Simulation summary

Within DD-RSH-CAM with spin-orbit coupling, CsK2Sb (Fm-3m) is found to have a calculated E_gap of 2.0 eV. As measured, it has a band gap of 1.0 eV (cubic, AlCu2Mn type, p-type).

Within DFT-r2SCAN, LaZn (Cmcm) is found to have a crystal density of 6.30 g/cc, an energy relative to competing phases of 41 meV atom⁻¹, a cohesive energy (E_coh) of 2.99 eV per atom and an electronic density of states at the Fermi level N(EF) of 0.93 per eV per atom.

Within r²SCAN+rVV10, Li3TlHgSe3 (P2221) is found to have a magnetic moment per atom of 0.0 μB/atom.

ZnTe (R3c) was studied in DFT-PBE, where its enthalpy of formation equals -0.3 eV per atom. Measurements on ZnTe (F-43m) find a formation enthalpy of -28.1 kcal/mol (298 K).

HgZnSiS4 (I-4) was studied in r²SCAN+rVV10, where its crystal density equals 4.51 g/cc, its energy relative to competing phases equals 6 meV atom⁻¹ and its cohesive energy (E_coh) equals 3.46 eV per atom.

Within r²SCAN+rVV10, ScBr3 (R-3c) is found to have a V/N of 28 Å³ per atom.

(C4H4N2)(I2) (P-1) was studied in r²SCAN+rVV10, where its enthalpy of formation equals 0.1 eV per atom.

KPdPS4 (P42/mnm) was studied in DD-r²SCANH with spin-orbit coupling, where its energy by which the lowest direct gap exceeds the band gap with the DD-r2SCANH functional equals 0.00 eV.

Cr2O3F (Pc) was studied in r²SCAN+U, where its largest site-resolved magnetic moment equals 2.18 μB, its magnetization equals 0.97 T, its magnitude of the spin polarization at the Fermi level equals 100 % and its energy gain of the FM state over the most stable alternative spin configuration equals 33 meV per magnetic atom.

Within DFT-HSE06, Li2AuCl3 (C2/m) is found to have a calculated min. direct gap of 4.37 eV.

Ni3GaAl (R-3m) was studied in DFT-r2SCAN, where its enthalpy of formation equals -0.4 eV per atom.

Cs2ZnSnS4 (C2) was studied in DFT-HSE06, where its calculated min. direct gap equals 3.66 eV.